DFT results

Crystal & Space group & Method & Remark & Result \\
\hline
Ti2CoAl3 intermetallic & #99 & PBE & - & density of states within about 0.2 eV of the Fermi level 0.804 states/eV per atom \\
hcp Hf & #194 & r2SCAN & without LO-TO splitting & top optical phonon 93 cm⁻¹ \\